Calculated properties

Task: estimate the DFT (r2SCAN) result for TaAl3 (I4/mmm, No. 139) (D0₂₂ structure, uniaxial compression along [110], other stresses relaxed) (remark: past the first instability in r2SCAN).
Answer: σ_true (compression positive) at compressive strain ε = 26% 270.9 GPa, σ_true (compression positive) at compressive strain ε = 28% 320.1 GPa and σ_true (compression positive) at compressive strain ε = 30% 374.8 GPa

Q: What does RPBE give for AlAs (F-43m, No. 216) (under [111] uniaxial compressive stress) (remark: past the first instability in r2SCAN)?
A: The σ_true (compression positive) at compressive strain ε = 20% is 20.5 GPa, the σ_true (compression positive) at compressive strain ε = 21% is 20.7 GPa, the σ_true (compression positive) at compressive strain ε = 21.5% is 20.7 GPa, the σ_true (compression positive) at compressive strain ε = 22% is 20.7 GPa, the σ_true (compression positive) at compressive strain ε = 22.5% is 20.4 GPa and the σ_true (compression positive) at compressive strain ε = 23% is 20.4 GPa.

Q: What does RPBE give for SiC (F-43m, No. 216) (under [110] uniaxial compressive stress) (remark: past the first instability in r2SCAN)?
A: The σ_true (compression positive) at compressive strain ε = 14% is 88.1 GPa, the σ_true (compression positive) at compressive strain ε = 16% is 103.3 GPa, the σ_true (compression positive) at compressive strain ε = 18% is 114.3 GPa, the σ_true (compression positive) at compressive strain ε = 19% is 118.7 GPa, the σ_true (compression positive) at compressive strain ε = 20% is 120.3 GPa and the σ_true (compression positive) at compressive strain ε = 22% is 118.7 GPa.

Q: What does RPBE give for ZnO (P63mc, No. 186) (B4 structure, compression ∥ [0001], uniaxial stress state)?
A: The σ_true (compression positive) at compressive strain ε = 0.8% is 1.09 GPa, the σ_true (compression positive) at compressive strain ε = 2% is 2.63 GPa, the σ_true (compression positive) at compressive strain ε = 4% is 4.93 GPa, the σ_true (compression positive) at compressive strain ε = 6% is 6.70 GPa, the σ_true (compression positive) at compressive strain ε = 8% is 7.95 GPa and the σ_true (compression positive) at compressive strain ε = 10% is 8.47 GPa.

Q: What does DFT (r2SCAN) give for GeTe (R3m, No. 160) (polar rhombohedral structure, in compression along [2-1-10], other stresses relaxed) (remark: past the first instability in r2SCAN)?
A: The σ_true (compression positive) at compressive strain ε = 14% is 9.75 GPa, the σ_true (compression positive) at compressive strain ε = 16% is 12.8 GPa, the σ_true (compression positive) at compressive strain ε = 18% is 15.7 GPa, the σ_true (compression positive) at compressive strain ε = 19% is 16.4 GPa, the σ_true (compression positive) at compressive strain ε = 19.5% is 16.1 GPa and the σ_true (compression positive) at compressive strain ε = 20% is 14.3 GPa.

Task: estimate the DFT (r2SCAN) result for NbN (Fm-3m, No. 225) (under [111] uniaxial compressive stress) (remark: in r2SCAN the structure is unstable, or nearly so, even before it's strained).
Answer: σ_true (compression positive) at compressive strain ε = 20% 34.4 GPa

Q: What does RPBE give for GaSb (F-43m, No. 216) (under [111] uniaxial compressive stress)?
A: The σ_true (compression positive) at compressive strain ε = 12% is 9.38 GPa and the σ_true (compression positive) at compressive strain ε = 14% is 10.5 GPa.